| Compound | Space group | System | Functional | Remark | Result |
|---|---|---|---|---|---|
| monoclinic TiSiO4 | C2, #5 | fluorine at the oxygen position (F_O) (site 4 of 5), 4.17% F | DFT (PBEsol) | - | net spin moment of the cell 1 μB; largest spin moment on one atom 0.157 μB |
| calcite-type FeBO3 | - | neutral antisite boron on the iron sublattice (B_Fe), 40-atom cell | DFT (PBEsol) | - | net spin moment of the cell 5.001 μB; largest spin moment on one atom 3.843 μB |
| β-InSe | P63/mmc | Sb substituting for Se, 1 in 16 | PBE+D3(BJ) | doubtful: the moment doesn't fit the electron count, so bands are partly filled on this k-mesh | net spin moment of the cell 0.595 μB; largest spin moment on one atom 0.063 μB |
| PbSn3O4 | - | copper at the lead position (Cu_Pb) in a sheet, 1 in 4 | DFT (PBEsol) | doubtful | net spin moment of the cell 1 μB |
| trigonal Na2LiF3 | P-3m1, #164 | neutral sodium vacancy (V_Na), 24-atom cell | SCAN | - | net spin moment of the cell 1 μB; largest spin moment on one atom 0.124 μB |
| tetragonal CsPbI3 | I4/mcm, #140 | sulfur at the iodine position (S_I) (4-fold site), 16.7% S | WC | doubtful | net spin moment of the cell 0.000 μB; largest spin moment on one atom 0.000 μB |
| trigonal Hf2ZrSe6 | P-3m1, #164 | bismuth at the zirconium position (Bi_Zr), 1 in 4 | PBE+D3(BJ) | doubtful | net spin moment of the cell 0.475 μB; largest spin moment on one atom 0.029 μB |
| B2 CsCl | - | barium at the cesium position (Ba_Cs), 25% Ba | DFT-LDA | doubtful: a missing or small moment may come from starting with too little spin, or none | net spin moment of the cell 0.000 μB; largest spin moment on one atom 0.000 μB |